Computed values

Q: What does r2SCAN+rVV10 give for orthorhombic Co2Si(001) deposited on tetragonal CuMnAs(001)?
A: The shortest film–substrate distance is 2.25 Å.

Q: What does r2SCAN+rVV10 give for tetragonal Fe2B(001) deposited on α-CdP2(010)?
A: The shortest film–substrate distance is 1.97 Å and the interfacial dipole shift is 1.57 eV.